First-principles data

| compound | space group | method | incompressibility [GPa] |
|---|---|---|---|
| Cr3Ru2Ge2 | P4/mmm | r2SCAN meta-GGA | 142 |
| NiAlO2 | R-3m | DFT-LDA | 213 |
| RuOF2 | Cmmm | r2SCAN meta-GGA | 65 |
| Li3Ta8Ir8Al3Sn5 | Cm | r2SCAN meta-GGA | 194 |
| Ti7Ta5Pd16 | Pmmm | r2SCAN meta-GGA | 185 |
| HgIn2Se4 | Fd-3m | r²SCAN+rVV10 | 62 |
| Ag2InGaTe2Se2 | C2 | r²SCAN+rVV10 | 50 |
| Sn3Se2S | Pnma | r²SCAN+rVV10 | 31 |
| Zr3TlC2 | P6_3/mmc | r2SCAN meta-GGA | 145 |
| GaAlTe2 | Cm | r²SCAN+rVV10 | 22 |
| La4PdGa12 | Im-3m | r2SCAN meta-GGA | 75 |
| Nb(S2)(P2S6) | Cmce | r²SCAN+rVV10 | 15 |
| Ba3Ca4H12BrCl | P-6 | r2SCAN meta-GGA | 40 |
| NaFe10Co12Bi2 | P4/mmm | r2SCAN meta-GGA | 99 |
| Tl2HfO3 | P-3 | r²SCAN+rVV10 | 45 |
| SrCu2SiSe4 | P3_121 | r²SCAN+rVV10 | 57 |